Calculated properties

crystal & system & theory & remark & IR intensity per cell from the dynamic dipole normal to the surface [km/mol] \\
\hline
clean Si(001)-(2×1) surface & band of the Si-B stretch of BH2 bonded to Si and Sn (one mode per cell) at the reacting site after the step BH3(g) → BH2* + H* (at the two atoms of one dimer (bare Si and bare Sn)), 2.4 nm² cell & rev-vdW-DF2 & not checked against measurements; the product may have lower forms & 0.4 \\
β-Si$_3$N$_4$(0001) surface terminated with 6.0 NH$_2$ and 6.0 NH per nm² & band of the rock of NH2 bonded to Si (2 modes per cell) at the reacting site before the step N-H* + SiMe3Cl → N-SiMe2Cl* + CH4, 1.5 nm² cell & rev-vdW-DF2 & not checked against measurements; less sure, as it couples to atoms that were held & 3.7 \\